DFT results

When C13H14N6O3 in P-1 is calculated with DFT-HSE06, the computed direct band gap is 4.27 eV and the computed E_gap with SO coupling is 4.25 eV.

When MgHgZnF6 in P-31c is calculated with DFT-r2SCAN, the abs(CQ) for Zn is 4.91 MHz, the highest Zn NQR frequency is 1.47 MHz, the Vzz at the F nucleus is -6.90 ×10²¹ V/m² and the EFG asymmetry parameter η at the F site is 0.93.

We ran DFT-r2SCAN on RuIrZnGe in F-43m and found that its computed E_gap with SO coupling is 0.00 eV.

When Ba2GaSbS5 in Cmc21 is calculated with r²SCAN+rVV10, the m*_DOS (electrons) is 0.52 m_0, the Nc at room temperature is 9.4e+18 cm⁻³, the spacing of the two lowest CBs is 0.26 eV, the hole eff. mass is 1.1 m_0, the mh* (DOS) is 2.3 m_0 and the effective valence band density of states (300 K) is 8.6e+19 cm⁻³.

We ran DFT-r2SCAN on YPd2Ga3 in P6/mmm and found that its volume-specific absorption cross-section σ_abs/V of a small sphere in H₂O (400–700 nm) is 21 μm²/μm³ and its volume-specific absorption cross-section σ_abs/V of a small sphere in H₂O (700–1350 nm) is 7.5 μm²/μm³.

We ran DFT-HSE06 on Ra2CoReO6 in Fm-3m and found that its computed VBM–CBM gap is 1.24 eV.

We ran DFT-r2SCAN on Sr3Zn3Al8 in Immm and found that its volume-specific absorption cross-section σ_abs/V of a small sphere in H₂O (400–700 nm) is 12 μm²/μm³ and its volume-specific absorption cross-section σ_abs/V of a small sphere in H₂O (700–1350 nm) is 4.5 μm²/μm³.

When CaLaNiFeO6 in Pc is calculated with r²SCAN+U, the ρλ along the worst axis is 559 ×10⁻¹⁶ Ω m² and the current spin polarisation P is 100 %.